{"compound": "hexagonal lanthanum oxide", "space_group": "P-3m1, no. 164", "system": "Co_La center", "method": "r2SCAN with HSE06 band edges", "remark": "this method missed its lab check on levels", "no-phonon line energy for electron trapping by the defect in charge state 0 [eV]": 2.86, "relaxation energy for electron capture in charge state 0 [eV]": 1.04, "mean phonon energy Eph for capture of an electron by the 0 charge state [meV]": 64, "HR factor S, lower limit (e⁻ capture, charge state 0)": 16.1, "classical ΔEb for nonradiative electron capture at charge 0 [eV]": 0.80, "emission linewidth at 300 K for electron capture by the 0 charge state [eV]": 0.66}
{"compound": "the gas-phase protolysis Rh(acac)(cod) + (CH3)2NNH2 → Rh(CH3N(CH3)NH)(cod) + Hacac", "system": "Hacac: acetylacetone (enol), acac: acetylacetonate, cod: 1,5-cyclooctadiene", "method": "ωB97M-V//ωB97X-D3(BJ)", "remark": "this method missed its lab check on transition metals' reaction enthalpies", "enthalpy change of the reaction at 298 K [kJ/mol]": 98.1, "Gibbs free energy change for the reaction at 100 °C and 1 bar [kJ/mol]": 93.6, "Gibbs free energy change for the reaction at 200 °C and 1 bar [kJ/mol]": 92.3, "Gibbs free energy change for the reaction at 300 °C and 1 bar [kJ/mol]": 91.1, "Gibbs free energy change for the reaction at 400 °C and 1 bar [kJ/mol]": 89.8}